First-principles data

## Au3Cu (space group Pm-3m), Ge incorporated on the Cu sublattice (Ge_Cu), 1 in 8
HSE06 results
density of states within about 0.4 eV of the Fermi level: 0.266 states/eV per atom